We ran r²SCAN+SOC on Pd8PtTe6 (Cm) (close pair) (remark: doubtful: it includes the strain energy of another functional's geometry) and found that its pairwise interaction energy ΔE_int (positive = repulsive) is 0.112 eV. We ran DFT-LDA on Bi2Ag5MgSe8 (P-42m, No. 111) (middle dopant pair) (remark: doubtful: it includes the strain energy of another functional's geometry) and found that its pairwise interaction energy ΔE_int (positive = repulsive) is 0.046 eV.